{"compound": "trigonal Ga3InSe4", "space_group": "P3m1", "system": "Al substitutional on In, on 1 of 4 sublattice sites", "method": "r²SCAN+D3(BJ)", "lattice constant a [angstrom]": 3.802, "mean dopant-site bond length (CN = 4) [angstrom]": 2.435}
{"compound": "rhombohedral Sn4S7Se", "space_group": "R3m", "method": "DFT (LDA)", "lattice constant a [angstrom]": 7.326, "c [angstrom]": 17.71}
{"compound": "SnGeSeTe", "space_group": "R3m", "method": "DFT-PBE", "lattice constant a [angstrom]": 4.248, "c [angstrom]": 21.75, "mass density [g/cm^3]": 5.831, "average distance from each atom to its closest neighbor [angstrom]": 2.871, "closest atom–atom distance [angstrom]": 2.868}
{"compound": "MoSnS4", "system": "nanosheet", "method": "DFT-PBEsol", "lattice constant a [angstrom]": 3.277, "b-axis length [angstrom]": 6.211, "separation of the outermost nuclei along the surface normal [angstrom]": 3.117}
{"compound": "Ti3WCN", "space_group": "Imm2", "system": "Mo substituting for W, 20% Mo", "method": "DFT-PBE", "lattice constant a [angstrom]": 4.146, "b-axis length [angstrom]": 4.279, "c [angstrom]": 8.716, "mean dopant-site bond length (CN = 3) [angstrom]": 2.072, "ΔV/V (per-atom volumes) [%]": 0.017}
{"compound": "ScInGaN3", "space_group": "P3m1", "system": "O substituting for N (next to 3 Ga and 3 Sc), 8.33% O", "method": "DFT-PBEsol", "lattice constant a [angstrom]": 3.160, "c [angstrom]": 7.709, "mean dopant-site bond length (CN = 6) [angstrom]": 2.257, "ΔV/V (per-atom volumes) [%]": 0.715}
{"compound": "cubic PtAs2", "space_group": "Pa-3", "system": "S substitutional on As, 3.12% S-doped", "method": "DFT-PBE", "lattice constant a [angstrom]": 6.061, "mean dopant-site bond length (CN = 4) [angstrom]": 2.480, "ΔV/V (per-atom volumes) [%]": 0.126}
{"compound": "In2Al3As5", "space_group": "Cm", "system": "Sn substituting for In, 1 in 6", "method": "DFT-PBEsol", "lattice constant a [angstrom]": 7.112, "b-axis length [angstrom]": 20.91, "c [angstrom]": 4.115, "mean dopant-site bond length (CN = 4) [angstrom]": 2.662, "ΔV/V (per-atom volumes) [%]": 0.765}
{"compound": "tetragonal ZrHfO4", "space_group": "I-4m2", "system": "F substitutional on O (next to 1 Hf and 2 Zr), 25% F-doped", "method": "DFT-PBEsol", "lattice constant a [angstrom]": 4.057, "mean dopant-site bond length (CN = 3) [angstrom]": 2.148}
{"compound": "Mg7ZnO8", "space_group": "P2/m", "system": "Li substituting for Mg (site 3 of 5), 7.14% Li", "method": "DFT-PBEsol", "lattice constant a [angstrom]": 5.145, "b-axis length [angstrom]": 2.984, "c [angstrom]": 9.870, "mean dopant-site bond length (CN = 6) [angstrom]": 2.141, "ΔV/V (per-atom volumes) [%]": -0.697}
{"compound": "rhombohedral CdPbSeTe", "space_group": "R3m", "method": "DFT-PBE", "lattice constant a [angstrom]": 4.363, "c [angstrom]": 21.29, "mass density [g/cm^3]": 7.467, "average distance from each atom to its closest neighbor [angstrom]": 3.007, "closest atom–atom distance [angstrom]": 2.930}
{"compound": "cubic PtZrSi", "space_group": "F-43m", "method": "DFT-PBEsol", "lattice constant a [angstrom]": 6.067, "mass density [g/cm^3]": 9.353, "average distance from each atom to its closest neighbor [angstrom]": 2.627, "closest atom–atom distance [angstrom]": 2.627}